First-principles data

Q: What does DFT-r2SCAN give for the (012) surface of SrNb2O6 in P21/c?
A: The r2SCAN E_ads(H2, molecular) is -0.12 eV.

Q: What does r2SCAN+rVV10 give for GePtSe in Pca21?
A: The shear modulus is 79 GPa and the Young's modulus is 200 GPa.

Task: estimate the DFT-r2SCAN result for Al2B2F2O6Sn(101) surface in I41/amd.
Answer: surface energy per unit area 0.81 J m-2

Task: estimate the r2SCAN+U result for Fe4LiMn2NaO24P6 in P1.
Answer: compression modulus 100 GPa

Task: estimate the DFT-r2SCAN result for Ba3Bi2Se6 in C2/m.
Answer: minimum anti-site pair energy 0.12 eV

Q: What does r2SCAN+rVV10 give for Ca3Ga2O12Si3 garnet?
A: The phonon frequency with the largest IR intensity is 836 cm-1, the integrated intensity of the strongest infrared band is 4314 km/mol per formula unit, the total IR intensity per unit volume is 67.98 km/mol per Å³, the ratio of strongest-line to total infrared intensity (I_max/I_tot) is 30 % and the highest Γ-point phonon frequency without LO–TO splitting is 1003 cm-1.

Task: estimate the DFT-r2SCAN result for Al4AsSb3(102) surface in I-42m (remark: on (102), next to Al and Sb).
Answer: r2SCAN E_act for surface dissociation of H2 (gas-phase initial state) 0.8 eV, EFS(H2 dissociation, adjacent fragments, r²SCAN) 0.02 eV and r2SCAN saddle-point energy for H2 dissociation 0.80 eV

Task: estimate the DD-r2SCANH with spin-orbit coupling result for CsTaWO6 in Imma.
Answer: computed band gap 4.74 eV
Experiment gives CsTaWO6 (defect pyrochlore, Fd-3m) an optical gap of 3.8 eV (powder, undoped).